tetragonal ZnGeAs₂(110) covered by tetragonal ZnSiAs₂(110) by DFT-HSE06 (remark: not checked against measurements) → valence offset (film less substrate) -0.24 eV, conduction offset (film less substrate) 0.41 eV
substitutional Zn on Ge or Si sites at the Si/Si₀.₇₅Ge₀.₂₅(001) heterointerface, 1.66×10¹⁴/cm² by DFT-r2SCAN (remark: the alloy is an ordered stand-in) → segregation energy (from the interior of Si0.75Ge0.25) -0.03 eV, segregation energy (from the interior of Si) -0.24 eV, partition energy (inside Si less inside Si0.75Ge0.25) 0.20 eV
orthorhombic HfTe₅(010)/trigonal La₂O₃(01-11) interface by r2SCAN+rVV10 (remark: this method failed a lab check: work of separation) → work of separation 0.32 J/m²
MoTl/a-ZrO₂ by DFT-r2SCAN (remark: a learned potential made the glass) → work function of the parted electrode 3.805 eV, unrelaxed work of separation 0.607 J/m²
MoSi₂N₄ monolayer on a Mg(10-10) electrode by r2SCAN+rVV10 → unrelaxed work of separation 0.243 J/m², spacing 3.392 Å, work function of the contact 3.679 eV, change of vacuum level on adding the sheet -0.131 eV
cubic NiAl(110)/rhombohedral Ge₄As₂Te₇(0001) by r2SCAN+rVV10 with HSE06 band edges (remark: this method failed a lab check: a barrier's change between two metals on one substrate) → hole barrier 0.09 eV
hexagonal La(0001)/orthorhombic CoB(110) interface by r2SCAN+rVV10 → work of separation 4.18 J/m², shortest distance across 2.73 Å, contact potential -1.91 eV
trirutile MgSb₂O₆(001)/chalcopyrite AgGaTe₂(101) interface by r2SCAN+rVV10 → work of separation 1.42 J/m², shortest distance across 1.86 Å, interface dipole 1.42 eV